DFT results

r²SCAN+rVV10 run on β-Si3N4(0001) with 6.0 NH2/nm² and 6.0 NH/nm², band of the rock of CH3 bonded to Si (mixed with the bend of NH bonded to two Si; the 3rd highest in wavenumber of 3 such; one mode per cell) at the reacting site after the step N-H* + SiMe3Cl → N-SiMe3* + HCl, 1.5 nm² cell (remark: the product may have lower forms; less sure, as it couples to atoms that were held) finished: share of the named motion in the band = 77 %
r²SCAN+rVV10 run on H-saturated Ge(100)-2×1 (two H per dimer, one on each Ge), band of the wag of CH2 bonded to C and N (mixed with the umbrella of CH3 bonded to C; one mode per cell) at the reacting site after the step Ge-H* + Hf(NEtMe)4 → Ge-NEtMe* + HfH(NEtMe)3, 1.3 nm² cell (remark: the product may have lower forms) finished: share of the named motion in the band = 61 %